DFT results

formula	space group	system	method	remark	result
rutile stannic oxide	#136	manganese-on-tin substitution	HSE06	less sure for a partly filled d or f shell; the carriers may be the host's own; a charge may not be stable; the host's gap may be too narrow; this method missed its lab check	transition level above valence band (+1/0) 0.31 eV; transition level below conduction band (+1/0) 2.55 eV
α-quartz silicon dioxide	-	arsenic-on-oxygen substitution, total magnetic moment 1 μB for q = 0 and 0 μB for q = -1	HISS	a lower state was found; this method missed its lab check	transition level above valence band (0/-1) 5.93 eV; transition level below conduction band (0/-1) 3.05 eV
Cl on Te's site in free-standing monolayer GaTe	-	-	r2SCAN+rVV10	such values missed their lab check	transition level above valence band (+1/0) 1.21 eV; transition level below conduction band (+1/0) 0.64 eV; transition level relative to the vacuum level (+1/0) -4.33 eV; transition level above valence band (0/-1) 1.48 eV; transition level below conduction band (0/-1) 0.37 eV; transition level relative to the vacuum level (0/-1) -4.06 eV
HfO2	Pca21	C on O's site, in its lowest form at each charge	HSE06	not checked against measurements	transition level above valence band (+1/-1) 3.07 eV; pressure coefficient of the transition level's height above the valence band (+1/-1) 3 meV/GPa; pressure coefficient of the transition level's depth below the conduction band (+1/-1) 6 meV/GPa
bixbyite yttrium(III) oxide	-	tantalum in an interstitial position	DD-RSH-CAM	a lower state may be missing; spin-orbit coupling matters here, and is left out; less sure for a partly filled d or f shell; the host's gap may be too wide; this method missed its lab check	transition level above valence band (0/-1) 6.23 eV; transition level below conduction band (0/-1) 0.85 eV
GeAsSe	#52	boron in an interstitial position	r2SCAN+rVV10 with HSE06 band edges	a charge may not be stable; a lower state may be missing; the guest may have taken a host atom's site	transition level above valence band (+3/+1) 0.10 eV; transition level below conduction band (+3/+1) 2.17 eV
IGZO	#10	mercury-on-gallium substitution, chemically ordered cations, lowest-energy relaxed structure in each charge state	r²SCAN	not checked against measurements	transition level above valence band (0/-1) 0.57 eV; pressure coefficient of the transition level's height above the valence band (0/-1) 4 meV/GPa; pressure coefficient of the transition level's depth below the conduction band (0/-1) 16 meV/GPa
beta-silicon nitride	#176	hydrogen in an interstitial position adjacent to a carbon-on-silicon substitution, charge-state-specific ground-state geometry	DD-r2SCAN	not checked against measurements	transition level above valence band (-1/-3) 5.22 eV; pressure coefficient of the transition level's height above the valence band (-1/-3) 26 meV/GPa; pressure coefficient of the transition level's depth below the conduction band (-1/-3) -12 meV/GPa
magnesium aluminum oxide spinel	-	arsenic in an interstitial position	HSE06	a lower state may be missing; the host's gap may be too narrow; this method missed its lab check	transition level above valence band (0/-1) 5.04 eV; transition level below conduction band (0/-1) 2.14 eV
diamond cubic Si	Fd-3m	B on Si's site next to Zn on Si's site, net spin 1 μB at charge 0 and 0 μB at charge -1	HSE06	the spin is unsure	transition level above valence band (0/-1) 0.23 eV; transition level below conduction band (0/-1) 0.91 eV
alpha-gallia	-	molybdenum in an interstitial position	r2SCAN with HSE06 band edges	a lower state may be missing; less sure for a partly filled d or f shell; an unsure finite-size correction; the host's gap may be too narrow; the guest may have taken a host atom's site	transition level above valence band (+6/+5) 1.43 eV; transition level below conduction band (+6/+5) 3.21 eV; transition level above valence band (+5/+4) 1.92 eV; transition level below conduction band (+5/+4) 2.72 eV; transition level above valence band (+4/+3) 2.72 eV; transition level below conduction band (+4/+3) 1.91 eV
Y atom inserted into amorphous Si₄O₅N₂	-	ground-state site in each structural model, averaged over models	PBEsol on r2SCAN geometries	not checked against measurements; a learned potential made the glass; an electronic state is unsure	transition level above valence band (+1/0) 2.41 eV
tungstic oxide	#14	silicon in an interstitial position	DD-RSH-CAM + a hydrogenic model with r2SCAN's band mass	a lower state may be missing; this method missed its lab check	transition level above valence band (+4/+3) 3.69 eV; transition level below conduction band (+4/+3) 0.20 eV; transition level above valence band (+3/+2) 3.78 eV; transition level below conduction band (+3/+2) 0.11 eV; transition level above valence band (+2/+1) 3.84 eV; transition level below conduction band (+2/+1) 0.05 eV
an adatom of Ti on free-standing monolayer SnS (puckered)	-	-	r2SCAN+rVV10+SOC	the same atoms are lower as another defect; an unsure charge correction; such values missed their lab check	transition level above valence band (+2/+1) 0.57 eV; transition level below conduction band (+2/+1) 1.22 eV; transition level relative to the vacuum level (+2/+1) -4.39 eV
substitutional Zr on the W site with an adjacent H adatom in freestanding single-layer 2H-WSe₂	-	-	r2SCAN+rVV10	the same atoms are lower as another defect; such values missed their lab check	transition level above valence band (0/-1) 0.53 eV; transition level below conduction band (0/-1) 1.17 eV; transition level relative to the vacuum level (0/-1) -4.81 eV
disilicon dinitride oxide	#36	phosphorus-on-oxygen substitution	DD-RSH-CAM	the host's gap may be too wide; this method missed its lab check	transition level above valence band (+1/0) 2.02 eV; transition level below conduction band (+1/0) 6.09 eV; transition level above valence band (0/-1) 4.04 eV; transition level below conduction band (0/-1) 4.07 eV